Crystal & Space group & experiment & Functional & Result \\
\hline
Ca3 Cu2 O5 & Immm, #71 & - & r2SCAN & max. atomic-sphere spin moment m$_{s}$ 0.48 μ_B \\
4H-Ge & P63/mmc & Ge (Fd-3m): hole mass 0.28 m_e (298 K) & r2SCAN & conduction-band density-of-states effective mass 0.21 m_0; effective density of states in the conduction band at 300 K 2.5e+18 per cm³; E$_{CB2}$ − E$_{CB1}$ 0.08 eV; m$_{h}$ 0.36 m_0; m$_{dh}$* 0.56 m_0; N$_{V}$ (300 K) 1.1e+19 per cm³ \\
Cs1 H4 N2 Na1 & P3$_{2}$21, #154 & - & r2SCAN & magnitude of the Na quadrupole coupling constant 3.75 MHz; highest pure quadrupole resonance frequency of sodium 1.90 MHz; electric field gradient V$_{zz}$ at N -7.48 ×10²¹ V/m²; (V$_{xx}$ − V$_{yy}$)/V$_{zz}$ at the N site 0.80; magnitude of the N quadrupole coupling constant 3.70 MHz; highest pure quadrupole resonance frequency of nitrogen 3.51 MHz \\
C$_{14}$H$_{15}$Cl$_{2}$NS & P-1, #2 & - & r²SCAN+rVV10 & conduction-band density-of-states effective mass 3.7 m_0; effective density of states in the conduction band at 300 K 1.8e+20 per cm³; E$_{CB2}$ − E$_{CB1}$ 0.09 eV; m$_{h}$ 16 m_0; m$_{dh}$* 11 m_0; N$_{V}$ (300 K) 8.7e+20 per cm³ \\